Computed values

Calculations on the cubic Sn4Pt4Hf3Lu(111) surface (P-43m) with r²SCAN yield a surface energy γ of 1.64 J/m².
Calculations on tetragonal AlReGe (P4/nmm) with r²SCAN with the gap of HSE06, with independent particles yield a 193 nm k value of the film of 3.70, a film refractive index at 193 nm of 2.98 and a thickness needed to block 193 nm light to OD 3 of 26 nm.
Calculations on monoclinic Ge5P6 (C2/m) with HSE yield a calculated lowest direct bandgap of 0.72 eV, a volumetric mass density of 3.45 g/cm3 and a decomposition energy (negative if stable) of 41 meV per atom.
Calculations on the cubic Os3PaB(221) surface (Pm-3m) with r²SCAN+rVV10 yield a work function Φ of 4.52 eV.
As measured, In2Si2O7 (C2/m) has a density of 5112 kg/m³. With r²SCANh, we obtain for monoclinic In2Si2O7 (P21/c) a calculated lowest direct bandgap of 4.60 eV, a volumetric mass density of 5.10 g/cm3 and a decomposition energy (negative if stable) of -25 meV per atom.
Calculations on the C49 TiSi2(101) surface (Cmcm) with r²SCAN yield a surface energy γ of 1.72 J/m².
With r²SCAN, of the electrons alone, at long wavelengths, we obtain for orthorhombic Te2SeO7 (Pmn21) a Δn of 0.024 and a refractive index (RI) of 1.993.
Calculations on tetragonal PaNdO4 (I41/amd) with r²SCANh yield a static relative permittivity of 24.7.
Calculations on tetragonal NbTi4C3N2 (I4/mmm) with r²SCAN with the coupling to phonons yield a Sommerfeld coefficient γ (r2SCAN, SOC-corrected where applicable) of 13.58 mJ/(mol K²).
With HSE, we obtain for orthorhombic Zr2CaO2N2 (Pnma) a calculated lowest direct bandgap of 3.87 eV.
With GGA-PBEsol, we obtain for the hexagonal SnTi4C3(10-11) surface (P63/mmc) a surface energy γ of 2.21 J/m².
Experimentally, AgNO3 (Pbca) has a formation enthalpy of -124.39 kJ/mol (298.15 K). With HSE06+D3, we obtain for orthorhombic AgNO3 (P212121) an E_f of -0.22 eV atom⁻¹.